[optB88-vdW//rev-vdW-DF2] the reaction N2H4* → 2 NH2* on Mo(110) precovered with 1.7 (Cp) per nm², 1.75 nm² cell (remark: not checked against measurements): ΔrE for separately adsorbed species = -2.83 eV